The Si_Ga–Mg_Ga complex in GaP (gallium(III) phosphide) (charge 0, atom: P with 1 Si at 2.24 Å, 2 Ga at 2.37 Å and 1 Mg at 2.50 Å, 2.2 Å from the defect) was studied in PBEsol ΔSCF on r²SCAN geometries (remark: such values missed their lab check, which had only other elements; one k-point can split like atoms by about 0.3 eV), where its P 2p binding energy shift with respect to the pristine bulk equals -0.06 eV. Within HSE06 ΔSCF on r²SCAN geometries, Cd on In's site next to Sn on In's site in zinc-blende InP (space group F-43m) (charge 0, atom: P with 1 Sn at 2.50 Å, 2 In at 2.57 Å and 1 Cd at 2.58 Å, 2.5 Å from the defect) (remark: such values missed their lab check, which had only other elements; one k-point can split like atoms by about 0.3 eV) is found to have a P 2p binding energy shift with respect to the pristine bulk of 0.12 eV.